Computed values

compound	system	method	remark	result
hydrolysis of the Al–O bond in the Al2O3 cluster model Al(OH)F(H2O)-OAl(OH)2(H2O) by H2O in aqueous solution	hydrolysis in pure H₂O, 3 explicit waters in addition to the reactants	LC-ωPBE-D3(BJ)/SMD//B3LYP-D4	this method missed its lab check; the metal has fewer neighbors than in many solids, so may react far more easily than its film; the metal may hold too few waters; ωB97M-V's barriers on metals are below measured ones; forms with a further bridge, which can be much lower, were left out	Gibbs energy barrier at 25 °C (largest rise from the reactants or any minimum reached first) 43.4 kJ/mol; log10 of the Eyring rate per bond in s⁻¹ (25 °C, in pure water) 5.2
the aqueous cleavage of the Ti-O bond of Ti(OH)3-OTi(OH)3 (a cluster model of TiO2) by HF	no further explicit waters, etchant at 1 mol/L, a path on which the metal first binds the new group	LC-ωPBE-D3(BJ)/SMD//B3LYP-D4	this method missed its lab check; the metal has fewer neighbors than in many solids, so may react far more easily than its film; the metal may hold too few waters; ωB97M-V's barriers on metals are below measured ones; forms with a further bridge, which can be much lower, were left out	Gibbs energy barrier at 25 °C (largest rise from the reactants or any minimum reached first) 62.4 kJ/mol; log10 of the Eyring rate per bond in s⁻¹ (25 °C, 1 mol/L of etchant) 1.9
aqueous cleavage of the Si-O bond of Si(OH)3-OSO2OH (a cluster model of SiO2 in sulfuric acid) by HO2⁻ (keeping its O-O bond)	3 added explicit waters, c(etchant) = 1 mol/L, along the associative path	r²SCAN-D4/SMD//B3LYP-D4	this method missed its lab check	Gibbs energy barrier at 25 °C (largest rise from the reactants or any minimum reached first) 43.5 kJ/mol; log10 of the Eyring rate per bond in s⁻¹ (25 °C, 1 mol/L of etchant) 5.2
aqueous-phase scission of the Si-O linkage by HF2⁻ in the Si(CH3)(OH)2-OSiH3 cluster representing an organosilicate low-κ dielectric	6 added explicit waters, c(etchant) = 1 mol/L, along the associative path	ωB97M-V/C-PCM//B3LYP-D4	this method missed its lab check	Gibbs energy barrier at 25 °C (largest rise from the reactants or any minimum reached first) 69.0 kJ/mol; log10 of the Eyring rate per bond in s⁻¹ (25 °C, 1 mol/L of etchant) 0.7